Simulation summary

Within vdW-DF3-opt2, tetragonal Cu₂NiSi (I4/mmm) is found to have a C13 of 133.2 GPa, a C33 of 244.6 GPa, a C44 of 76.20 GPa and a Poisson's ratio νH in the Hill approximation of 0.371.
Within HSE06, tetragonal Cu₂NbNi (P4mm) is found to have a C13 of 139.4 GPa, a C33 of 177.3 GPa, a C44 of 99.86 GPa, a Poisson's ratio νH in the Hill approximation of 0.345, an aggregate compressional wave velocity VP of 5.097 km/s and a transverse wave speed cT in a polycrystalline solid of 2.482 km/s.